Calculated properties

C11H17NO6 (space group P2_1); r2SCAN+rVV10; V/N 8.3 Å3/atom
RbTl2PuI6 (space group R3); r2SCAN+rVV10 shifted to the HSE06 gap; calculated absorption edge offset above E_g 0.75 eV; absorption threshold for vertical transitions at α = 10 μm⁻¹ 4.77 eV; direct absorption coefficient at 589 nm 0.00 per μm; ideal solar cell efficiency for a 0.5 μm thick absorber with direct absorption only 4.2 %